TiSi3Ge4 (P-43m); GFN1-xTB (tight binding) (remark: doubtful: the gap is so narrow that the bands may be inverted); hole mass (harmonic mean over directions) 2.092 m_e
In5PS4Cl2 (Amm2); RPBE; hole mass (harmonic mean over directions) 0.493 m_e